1. amorphous In-Ga-Zn-O (In:Ga:Zn = 1:4:1), O atom (bonded to 1 In, 2 Ga and 1 Zn at 1.94 to 2.28 Å), quenched structure 2, no defects: LAK on r²SCAN geometries (remark: such values missed their lab check; a learned potential made the glass) quadrupole coupling C_Q of ¹⁷O 2.06 MHz
2. the gas-phase ion-pair formation e⁻ + SiH(OH) → SiH⁺ + OH⁻ + e⁻: r²SCAN-D4//ωB97X-D3(BJ) (remark: not checked against measurements) thermochemical threshold energy at 0 K 11.57 eV
3. amorphous HfO2 with 6.7 OH per nm², reaction O-H* + HfCp2Cl2 → O-Hf(C5H5)Cl2* + CpH (HfCp2Cl2 = dichlorobis(cyclopentadienyl)hafnium) at a full inhibitor layer of acetylacetone (enol) (bound by Hacac + OH* → C5H7O2* + H2O; 3.3 per nm²), less one molecule per cell,, 1.19 nm² cell: optB88-vdW//r²SCAN+rVV10 (remark: not checked against measurements; one patch of a glass that a learned potential made) reaction energy (from the separated reactants to the adsorbed products) 0.27 eV, reaction energy (from the separated reactants to the separated products) 0.07 eV
4. the aqueous conversion of [Ru(C2H7NO)(H2O)4]²⁺ (octahedral, singlet, ligand bound by 1 alcohol OH and 1 amine N, protonated at coordinated alcohol O) to [Ru(C2H7NO)(H2O)5]²⁺ (octahedral, singlet, ligand bound by 1 amine N, protonated at alcohol O), balanced by liquid water; ligand, in any protonation state: ethanolamine: r²SCAN-D4/SMD//B3LYP-D4 with no outer waters (remark: not checked against measurements) standard Gibbs energy change at 25 °C 16.0 kJ/mol
5. clean GaN(10-10), reaction C3H8(g) → CH(CH3)2* + H* (dissociative adsorption; CH(CH3)2 goes to the Ga atom and H to the N atom) at two bonded surface atoms (bare Ga and bare N), 1.32 nm² cell: r²SCAN+rVV10 (remark: not checked against measurements) adsorption energy before reaction (negative if bound) -0.54 eV, reaction energy (from the separated reactants to the product) -1.76 eV
6. the gas-phase reaction HfI4 + B(OH)(OSiH3)2 → Hf(OB(OSiH3)2)I3 + HI, second reactant: a molecular model of boron's hydroxyl; surface modeled: silica: transition-state theory with Eckart tunneling on ωB97M-V//ωB97X-D3(BJ) (remark: not checked against measurements; another of the model's groups binds in the highest saddle, which may lie too low) log10 of the reaction probability per collision (100 °C, high-pressure limit) -6.6, log10 of the reaction probability per collision (200 °C, high-pressure limit) -6.5, log10 of the reaction probability per collision (300 °C, high-pressure limit) -6.4, log10 of the reaction probability per collision (400 °C, high-pressure limit) -6.4
7. H-covered InP(001)-2×2, neutral Bi atom on P's site, one H on each dimer, 1.39 nm² cell: RPBE//r²SCAN+rVV10 (remark: r2SCAN+rVV10 missed its lab check) segregation energy from the ninth atomic layer to the top atomic layer (a covered site) (negative if favourable) -0.10 eV, segregation energy from the ninth atomic layer to the top atomic layer (a threefold site next to one anion) (negative if favourable) -1.20 eV, segregation energy from the ninth atomic layer to the third atomic layer (negative if favourable) -0.57 eV, segregation energy from the ninth atomic layer to the fifth atomic layer (negative if favourable) -0.06 eV, segregation energy from the ninth atomic layer to the seventh atomic layer (negative if favourable) -0.10 eV
8. amorphous InGaZnO4 with a low mass density of 4.75 g cm⁻³, Zn atom (bonded to 4 O; 3.93 Å from the defect) at interstitial H (charge -1; as H on metal; nearest metals Ga at 1.6 Å, In at 2.6 Å, Zn at 2.7 Å, In at 3.4 Å and Ga at 3.6 Å): r²SCAN (remark: such values missed their lab check; a learned potential made the glass; usually not the lowest form at this charge; the sign means little, as η is near 1) quadrupole coupling C_Q of ⁶⁷Zn -25.5 MHz, field-gradient asymmetry η 0.95
9. alpha-quartz SiO2 (P3_221, no. 154), (Hf(Si)–V(O)) defect complex, charge +1, spin 1/2, about C1 symmetry, nucleus: O with 2 Si at 1.58 to 1.64 Å, 1.58 Å from the atom with the most spin: DD-PBE0 on HSE06 geometries (remark: this charge is never the stable one) isotropic ¹⁷O hyperfine coupling a -36.9 MHz, axial ¹⁷O hyperfine coupling b (A∥ = a + 2b) -11.8 MHz, quadrupole coupling eQVzz/h of ¹⁷O -5.41 MHz, net spin on the atom (in its Voronoi cell) 0.070 electrons
10. cyclo[CCHCHCHCH]* → CHCHCHCHC* on W(110): RPBE//rev-vdW-DF2 (remark: not checked against measurements) reaction energy (each species adsorbed separately) -1.02 eV
11. α-Al2O3(0001) (hydroxylated, 15.3 μ-OH/nm²), ordered monolayer of the aminosilane C10H17NSi (O-H* + R-SiMe2(NMe2) → O-SiMe2R* + HNMe2, R = phenyl), packing density 2.04 molecules/nm², 2 per supercell: r²SCAN+rVV10 on rev-vdW-DF2 geometries (remark: not checked against measurements) reaction energy per molecule (from the uncoated surface and the gas, negative if favourable) -0.76 eV
12. amorphous In-Ga-Zn oxide (In:Ga:Zn = 3:2:1), Ga atom (bonded to 4 O; 3.36 Å from the defect) at an O vacancy holding one H (charge +1; as H on metal; the missing O was bonded to 2 In and 2 Ga; nearest metals In at 2.0 Å, Ga at 2.3 Å, In at 2.3 Å, Ga at 2.4 Å and In at 2.9 Å): LAK on r²SCAN geometries (remark: such values missed their lab check; a learned potential made the glass) quadrupole coupling C_Q of ⁷¹Ga 24.5 MHz
13. Al3Ta (I4/mmm, no. 139), Al(i) center, Al-Al dumbbell on the Al site, approximately along ⟨001⟩, D0_22 structure: PBEsol + dilute-defect thermodynamics (remark: not checked against measurements) effective (Arrhenius) formation energy at 300 °C (stoichiometric crystal) 4.09 eV, effective (Arrhenius) formation energy at 300 °C (0.2 at.% excess Al) 3.66 eV, effective (Arrhenius) formation energy at 300 °C (0.2 at.% excess Ta) 4.41 eV
14. bare Ru(0001), reaction EtOH → C2H5O* + H* (by C-H scission; EtOH = ethanol), 1.01 nm² cell, gas at 10 Pa: transition-state theory on r²SCAN+rVV10 (remark: this method missed its lab check on sticking probabilities; assumes that the H is carried off) log10 of the net rate per site in s⁻¹, ignoring competing reactions (150 °C) 4.6, log10 of the net rate per site in s⁻¹, ignoring competing reactions (250 °C) 4.4, log10 of the net rate per site in s⁻¹, ignoring competing reactions (350 °C) 4.0, log10 of the net rate per site in s⁻¹, ignoring competing reactions (450 °C) 3.5
15. dissociative electron attachment to gas-phase SnO2 yielding SnO⁻ + O: B2GP-PLYP-D3(BJ)//ωB97X-D3(BJ) (remark: not checked against measurements) thermochemical threshold energy at 0 K 1.77 eV
16. reaction NiCp(NO)* + H* → Ni(NO)* + CpH* on Si-terminated NiSi2(111): RPBE//rev-vdW-DF2 (remark: a much lower path may exist) activation barrier from the separately adsorbed reactants 1.39 eV
17. substrate-free ultrathin film of anatase-type TiO2 (parent space group I41/amd, (100) orientation, 8 cation layers), 2 by 1 cell, each surface having taken up 7 HF for every 72 Å²: one-shot HSE06 on r²SCAN+rVV10 orbitals and geometries (remark: not checked against measurements; some molecules are loosely bound and turn easily; sensitive to the arrangement of H; one-shot gaps come out too wide in this compound; the k-mesh can miss a band edge) electron affinity (from the bulk band edge, mean of both faces) 5.11 eV
18. amorphous In-Ga oxide (In:Ga = 3:1), O atom (bonded to 2 In and 1 Ga; 3.23 Å from the defect) at an O vacancy (charge 0; the missing O was bonded to 3 In; nearest metals In at 1.8 Å, In at 2.2 Å, In at 2.3 Å, In at 2.8 Å and Ga at 3.8 Å): r²SCAN (remark: such values missed their lab check; a learned potential made the glass) quadrupole coupling C_Q of ¹⁷O 4.87 MHz, field-gradient asymmetry η 0.67
19. SiCl(ads) on Mo3Si(110) with Si termination: r²SCAN+rVV10//rev-vdW-DF2 (remark: the same calculation in rev-vdW-DF2 missed its lab check) formation energy (against SiH4(g), HCl(g) and H2(g)) -1.52 eV
20. Rh (Fm-3m, no. 225), free-standing (110) slab, 1.75 nm thick,, 13-layer slab: r²SCAN (remark: magnetic here, unlike the bulk, perhaps spuriously; functionals differ widely on its moments) largest atomic magnetic moment 0.79 μB, lowest atomic magnetic moment (negative if opposed to the largest) -0.79 μB, net sum of the atomic magnetic moments (per 13-atom cell) 0.00 μB
21. antipolar Pbca phase of ZrO2 with Y and Ta substituted on 6.25% and 6.25% of the cation sites, respectively, in-plane cell vectors of the polar phase's (001) plane scaled by +2% biaxial strain, own orientation of lowest energy, one special quasi-random Zr28Y2Ta2O64 cell: LDA (remark: not checked against measurements) energy relative to the polar Pca21 film -20.5 meV per formula unit
22. 4H-SiC, Cr(C) center, 4H structure, Cr relaxed from the quasi-cubic C site to an interstitial-like position next to the vacancy, defect charge +1, 3 unpaired spins, no electron-phonon scattering, defect density 1e20 cm^-3: PBEsol (partly with r²SCAN force constants) + T-matrix and Boltzmann transport (remark: the same calculation in r2SCAN missed its lab check on dopants that give free carriers; the defect's scattering is probably a little low; leaves out scattering by the defect's spin or reorientation; from a small supercell, whose images affect the defect strongly) mean phonon-defect scattering rate (2 THz) 1.3 ns⁻¹, mean phonon-defect scattering rate (3 THz) 26 ns⁻¹, mean phonon-defect scattering rate (4 THz) 160 ns⁻¹, mean phonon-defect scattering rate (6 THz) 160 ns⁻¹, mean phonon-defect scattering rate (8 THz) 200 ns⁻¹, mean phonon-defect scattering rate (12 THz) 170 ns⁻¹
23. Zr–N bond breaking by acid (H3O⁺) hydrolysis at an oxidized zirconium nitride surface in water (cluster model: ZrF3-NHZr(OH)3), 3 extra explicit H2O, [etchant] = 1 M, hydrolysis pathway: ωB97M-V/C-PCM//B3LYP-D4 (remark: this method missed its lab check; the metal has fewer neighbors than in many solids, so may react far more easily than its film; the metal may hold too few waters; ωB97M-V's barriers on metals are below measured ones; forms with a further bridge, which can be much lower, were left out) Gibbs energy barrier at 25 °C (largest rise from the reactants or any minimum reached first) 55.7 kJ/mol, log10 of the Eyring rate per bond in s⁻¹ (25 °C, 1 mol/L of etchant) 3.0
24. non-crystalline In-Zn oxide of metal composition In:Zn = 1:3, O atom (bonded to 1 In and 3 Zn; 3.47 Å from the defect) at an O vacancy holding one H (charge +1; as H on metal; the missing O was bonded to 1 In and 3 Zn; nearest metals Zn at 1.9 Å, Zn at 1.9 Å, Zn at 2.5 Å, In at 2.7 Å and In at 3.3 Å): r²SCAN (remark: such values missed their lab check; a learned potential made the glass; the structure isn't a minimum in HSE06) quadrupole coupling C_Q of ¹⁷O -1.77 MHz, field-gradient asymmetry η 0.87
25. zinc-blende ZnSe (F-43m, no. 216), As(Zn) center: r²SCAN with HSE06 band edges zero phonon line (hole capture at charge 0) 1.64 eV, relaxation energy (hole capture at charge 0) 0.75 eV, mean phonon energy (hole capture at charge 0) 12 meV, lower bound on the Huang Rhys factor (hole capture at charge 0) 62.5, classical barrier to nonradiative capture (hole capture at charge 0) 0.27 eV, emission width at 300 K (hole capture at charge 0) 0.47 eV
26. interstitial H near the SiO2/Si(001) interface, 7.1 Å into Si from interface 1, 2 Si bonds at q = +1, 1 Si bonds at q = -1: HISS (remark: one site in one model; a metastable level in HSE06; its depth differs with its charge; the same calculation in HSE06 missed its lab check) transition level above valence band of Si (0/-1) 0.95 eV
27. gaseous TaHCl2⁻, quartet, anion of: dichlorohydridotantalum: ωB97X-D3(BJ) (remark: a ground state's spin is unsure) Hirshfeld charge on the Ta atom -0.04 e, Hirshfeld charge on the H atom -0.22 e, Hirshfeld charge on each Cl atom -0.37 e, Hirshfeld spin population on the Ta atom 2.73, Hirshfeld spin population on the H atom 0.05, Hirshfeld spin population on each Cl atom 0.11
28. diamond cubic Si (Fd-3m, no. 227), (B(Si)–Na(i)) defect complex, lowest formation energy configuration for each q: DD-r²SCAN relaxation volume (charge 0) -2.0 Å³, slope of the formation energy with tensile biaxial strain in the (001) plane (charge 0) 16 meV/%, slope of the formation energy with tensile strain under uniaxial stress along [110] (charge 0, minimum over orientations) -1 meV/%, slope of the formation energy with tensile strain under uniaxial stress along [110] (charge 0, maximum over orientations) 15 meV/%
29. [HfCl2(OH)3(H2O)]− in water, singlet state, octahedral geometry: B3LYP-D4/C-PCM with no outer waters O-H bond length of the most positive H 0.971 Å, zero-point energy 161.7 kJ/mol, coordination number of Hf 6
30. SrAu5 (P6/mmm, no. 191), orientation-averaged, single crystal, diffuse surface scattering (p = 0): r²SCAN with spin–orbit coupling + a Boltzmann size-effect model (remark: not checked against measurements; its bulk resistivity comes from a calculation that missed its lab check) thin-film resistivity at 295 K (5 nm thick) 40.5 μΩ cm, thin-film resistivity at 295 K (10 nm thick) 31.9 μΩ cm, thin-film resistivity at 295 K (20 nm thick) 27.4 μΩ cm, thin-film resistivity at 295 K (50 nm thick) 24.8 μΩ cm
31. a single Mo adatom on two layers of pseudomorphic Ru on Cu(111): transition-state theory on PBEsol (remark: not checked against measurements; the adatom is partly embedded, or the surface buckles under it; probably depends on the cell's size; the added element's arrangement is assumed; the prefactor is assumed, and may be tenfold off) rate per path of exchange with a surface atom (25 °C) 4e-12 s⁻¹, rate per path of exchange with a surface atom (100 °C) 3.7e-07 s⁻¹, rate per path of exchange with a surface atom (250 °C) 0.18 s⁻¹, rate per path of exchange with a surface atom (400 °C) 270 s⁻¹
32. P21/c monoclinic phase of Hf0.5Zr0.5O2 with Ge dopants occupying 6.25% of cation sites, in-plane cell vectors of the polar phase's (001) plane scaled by 0% biaxial strain, own orientation of lowest energy, one special quasi-random Hf15Zr15Ge2O64 cell: GGA-PBEsol (remark: not checked against measurements) energy relative to the polar Pca21 film -34.4 meV per formula unit